First-principles data

diffusion of the pair of substitutional Mg and a vacancy on Al sites along the Σ5 (210)[001] symmetric tilt grain boundary in L12 Al3Sc
functional: RPBE
remark: not checked against measurements
point-defect segregation energy from bulk Al$_3$Sc (negative if exothermic): -0.97 eV